At the DFT (r2SCAN) level, Mn3Cu2O8 (space group C2/m, monoclinic) shows a heat of formation of -1.50 eV/atom.

According to hybrid DFT (HSE06), Ag9Lu11F42 (space group P4/m, tetragonal) has a heat of formation of -3.22 eV/atom.

At the DFT (r2SCAN) level, Ta2CCl2 (space group R-3m) shows a heat of formation of -1.09 eV/atom.

At the DFT (r2SCAN) level, Cr2GeO5 (space group P-1, triclinic) shows a heat of formation of -2.20 eV/atom.